Computed values

Crystal & Symmetry & System & Method & Remark & Result & lab value \\
\hline
PtW$_{8}$ & I4/mmm, No. 139 & under 12 GPa pressure & GAM & - & D(E) averaged from about 0.2 eV below to about 0.2 eV above E$_{F}$ 0.732 states/eV per atom & - \\
Nb$_{2}$PdS$_{6}$ & C2/m, No. 12 & under 2 GPa pressure & N12 & - & D(E) averaged from about 0.2 eV below to about 0.2 eV above E$_{F}$ 0.164 states/eV per atom & - \\
CrIr$_{2}$Rh & P4/mmm, No. 123 & - & r²SCAN & - & D(E) averaged from about 0.2 eV below to about 0.2 eV above E$_{F}$ 0.767 states/eV per atom; Fermi velocity averaged over the Fermi surface 5.519 10⁵ m/s; spin polarization P close to the Fermi level 33.49 %; largest on-site spin moment 2.561 Bohr magnetons & - \\
LaNaO$_{6}$Pb$_{2}$ & P4/mmm, No. 123 & - & PBEsol+D3(BJ) & - & D(E) averaged from about 0.2 eV below to about 0.2 eV above E$_{F}$ 0.206 states/eV per atom & - \\
AsAu$_{3}$Ba$_{2}$Sn$_{4}$ & P$\bar{4}$m2, No. 115 & - & r²SCAN & - & D(E) averaged from about 0.2 eV below to about 0.2 eV above E$_{F}$ 0.393 states/eV per atom & - \\
hexagonal FeGe & P6/mmm, No. 191 & -1.5% strain applied along the [0001] axis & r²SCAN & - & D(E) averaged from about 0.2 eV below to about 0.2 eV above E$_{F}$ 0.536 states/eV per atom; spin polarization P close to the Fermi level -0.74 %; largest on-site spin moment 2.336 Bohr magnetons; energy relative to the unstrained structure 2.574 meV per atom; uniaxial stress (tension positive) -3.399 GPa & unstrained FeGe (hexagonal, P6/mmm): ordered moment 1.7 μB (for Fe, neutron diffraction) \\
Ag$_{3}$TiZr$_{2}$ & P4/mmm, No. 123 & in the unit cell of Zr$_{2}$TiZn$_{3}$ & HSE12s & - & D(E) averaged from about 0.2 eV below to about 0.2 eV above E$_{F}$ 0.429 states/eV per atom; spin polarization P close to the Fermi level -14.37 %; largest on-site spin moment 1.186 Bohr magnetons & - \\
Hf$_{4}$N$_{3}$ & C2/m, No. 12 & - & r2SCAN+D3(BJ)-ATM & - & D(E) averaged from about 0.2 eV below to about 0.2 eV above E$_{F}$ 0.342 states/eV per atom & - \\
MgCd & Pmma & - & r²SCAN & - & D(E) averaged from about 0.2 eV below to about 0.2 eV above E$_{F}$ 0.264 states/eV per atom; Fermi velocity averaged over the Fermi surface 10.03 10⁵ m/s; VRH shear modulus G 24.59 GPa; Hill-averaged Young's modulus 63.62 GPa; Hill-averaged Poisson ratio 0.294; polycrystalline longitudinal sound velocity 3.931 km/s & - \\
MgCd2Zn6 & C2/m & - & r²SCAN & - & D(E) averaged from about 0.2 eV below to about 0.2 eV above E$_{F}$ 0.235 states/eV per atom & - \\
CuO$_{3}$Y & R$\bar{3}$c, No. 167 & - & MS-B86bl & - & D(E) averaged from about 0.2 eV below to about 0.2 eV above E$_{F}$ 0.241 states/eV per atom & - \\
CrCo3S4 & P-43m & +1% biaxial strain in the (001) plane & r²SCAN & doubtful: the average over energy may be far from the value at the Fermi level itself, and can even change the other way & D(E) averaged from about 0.2 eV below to about 0.2 eV above E$_{F}$ 0.826 states/eV per atom & - \\
AuAgBr5 & C2/m & +0.8% biaxial strain in the (100) plane & rev-vdW-DF2 & - & D(E) averaged from about 0.2 eV below to about 0.2 eV above E$_{F}$ 0.451 states/eV per atom; energy relative to the unstrained structure 0.583 meV per atom; mean in-plane normal stress in the tension-positive convention 0.383 GPa & - \\
L12 NbCo3 & Pm-3m & -0.8% uniaxial strain along [001] & WC & - & D(E) averaged from about 0.2 eV below to about 0.2 eV above E$_{F}$ 0.979 states/eV per atom; Fermi velocity averaged over the Fermi surface 2.626 10⁵ m/s & - \\
Mn$_{4}$NiTa$_{5}$ & P4/mmm, No. 123 & - & PBEsol+SOC & - & D(E) averaged from about 0.2 eV below to about 0.2 eV above E$_{F}$ 0.641 states/eV per atom & - \\
CoGa$_{5}$U & P4/mmm, No. 123 & - & MS-B86bl & - & D(E) averaged from about 0.2 eV below to about 0.2 eV above E$_{F}$ 0.622 states/eV per atom & - \\
Ag$_{3}$Ti & Fm$\bar{3}$m, No. 225 & - & r²SCAN & - & D(E) averaged from about 0.2 eV below to about 0.2 eV above E$_{F}$ 0.919 states/eV per atom; Fermi velocity averaged over the Fermi surface 3.142 10⁵ m/s & - \\
Co3BSn & Pm-3m & - & DFT-LDA & - & D(E) averaged from about 0.2 eV below to about 0.2 eV above E$_{F}$ 0.635 states/eV per atom & - \\
FePtNiCu & I-4m2 & on the lattice of FePtPdCu & GGA-PBEsol & - & D(E) averaged from about 0.2 eV below to about 0.2 eV above E$_{F}$ 0.511 states/eV per atom; Fermi velocity averaged over the Fermi surface 4.513 10⁵ m/s; spin polarization P close to the Fermi level -44.23 %; largest on-site spin moment 3.071 Bohr magnetons; uniaxial magnetocrystalline anisotropy constant K$_{u}$ (positive for easy axis) 0.602 MJ/m³; M$_{orb}$ for the most magnetic atomic species 0.083 Bohr magnetons & - \\
Al$_{3}$CoRu$_{2}$ & P4/mmm, No. 123 & - & OFR2 & - & D(E) averaged from about 0.2 eV below to about 0.2 eV above E$_{F}$ 0.657 states/eV per atom & - \\
Al$_{3}$CoTi$_{2}$ & Cmmm, No. 65 & - & PBEsol+SOC & - & D(E) averaged from about 0.2 eV below to about 0.2 eV above E$_{F}$ 0.890 states/eV per atom; largest on-site spin moment 0.784 Bohr magnetons; largest magnitude of the atomic orbital moment μ$_{L}$ 0.058 Bohr magnetons & - \\
Mg$_{7}$Sn & Fm$\bar{3}$m, No. 225 & - & SOGGA11 & - & D(E) averaged from about 0.2 eV below to about 0.2 eV above E$_{F}$ 0.413 states/eV per atom & - \\
GaY & Cmcm, No. 63 & - & r²SCAN & - & D(E) averaged from about 0.2 eV below to about 0.2 eV above E$_{F}$ 0.755 states/eV per atom; Fermi velocity averaged over the Fermi surface 3.034 10⁵ m/s; VRH shear modulus G 49.09 GPa; Hill-averaged Young's modulus 120.0 GPa; Hill-averaged Poisson ratio 0.222; polycrystalline longitudinal sound velocity 4.993 km/s & - \\
CaMgSb & I4/mmm, No. 139 & -3% strain applied along the [001] axis & HSE & - & D(E) averaged from about 0.2 eV below to about 0.2 eV above E$_{F}$ 0.175 states/eV per atom & - \\